DFT results

## Sn₃GeSi₂N₈ in R3m, As substitutional on N (next to 2 Si and 2 Sn), on 1 of 16 sublattice sites
PBEsol results
ΔE_sub: 3.20 eV

## Pt2CuAl3 in P-4m2, Ni substituting for Pt, 1 in 8
r²SCAN results
near-Fermi-level density of states (DOS, window half-width ≈ 0.4 eV): 0.382 states/eV per atom

## Al2SiO5 in Pnnm, Hg substituting for Al (5-fold site), 1 in 8
HSE06 results
unit-cell edge length a: 8.144 angstrom
cell length b: 8.095 angstrom
c-axis length: 5.555 angstrom
average distance from the dopant site to its 5 nearest neighbors: 2.116 angstrom
volume change per atom: 7.021 %

## AlAu₂ in Pnma, (0 0 1) surface plane, 13.3 Å thick film
HSE06 results
vacuum work function: 4.81 eV

## Ga₂AlLi₃O₆ in Cm, neutral O vacancy (site 2 of 4), cell size N_atoms = 36
HSE06 results
theoretical max. energy gap near E_F: 2.835 eV
theoretical E_LUMO − E_HOMO: 2.835 eV

## Ti5MoMn6, (001) film, about 12 Å thick ({110} on the underlying cubic axes)
PBEsol results
vacuum work function: 4.64 eV

## Sc₄Y in I4/mmm, (1 1 0) surface plane, 4.7 Å thick film
rev-vdW-DF2 results
near-Fermi-level density of states (DOS, window half-width ≈ 0.2 eV): 3.215 states/eV per atom

## MoReNb₄ in P2/m
r²SCAN results
cell volume per atom: 16.9 Å³ per atom